First-principles data

2H-WSe<sub>2</sub>, Au<sub>i</sub> defect | HSE06 hybrid DFT | d<sub>min</sub>(Au–Se), q = +1 2.32 Å | d<sub>min</sub>(Au–Se), q = 0 2.64 Å | d<sub>min</sub>(Au–Se), q = -1 2.64 Å